Simulation summary

a free-standing (101) film of 6 cation layers cut from polar orthorhombic (Pca21) Hf0.5Zr0.5O2, polar axis c, Hf and Zr in alternate planes, with 1 × (OH⁻ added on the positive face and H⁺ added on the negative face) per 37 Å² cell by r²SCAN+rVV10 (remark: not checked against measurements) → γ_surf (mean of both faces, relative to the crystal and free H2O at 0 K) 1.47 J m⁻², total energy referenced to the bulk monoclinic (P21/c) crystal and isolated H2O molecules at T = 0 K 600.1 meV per cation, total energy of the corresponding bulk phase relative to the bulk m-phase (P21/c) 38.7 meV per cation, H2O adsorption energy per pair of charges placed on the faces, relative to the clean slab (negative if exothermic) -3.115 eV
a free-standing (110) film of 8 cation layers cut from polar orthorhombic (Pca21) HfO2, polar axis c, with 1 NH3 taken up on each face per 36 Å² cell by PBEsol on r²SCAN+rVV10 geometries (remark: not checked against measurements) → γ_surf (mean of both faces, relative to the crystal and free NH3 at 0 K) 1.02 J m⁻², total energy referenced to the bulk monoclinic (P21/c) crystal and isolated NH3 molecules at T = 0 K 351.8 meV per cation, total energy of the corresponding bulk phase relative to the bulk m-phase (P21/c) 60.0 meV per cation, binding energy per adsorbed NH3 relative to the pristine film (negative for favorable binding) -1.496 eV
freestanding (101)-oriented ZrO2 thin film 6 cation layers thick, cut from the ferroelectric orthorhombic Pca2_1 phase, polarization along c, 1 OH⁻ adsorbed on the positive surface and 1 H⁺ on the negative surface per 37 Å² cell by PBEsol on r²SCAN+rVV10 geometries (remark: not checked against measurements) → γ_surf (mean of both faces, relative to the crystal and free H2O at 0 K) 1.15 J m⁻², total energy referenced to the bulk monoclinic (P21/c) crystal and isolated H2O molecules at T = 0 K 494.3 meV per cation, total energy of the corresponding bulk phase relative to the bulk m-phase (P21/c) 52.3 meV per cation, H2O adsorption energy per pair of charges placed on the faces, relative to the clean slab (negative if exothermic) -2.565 eV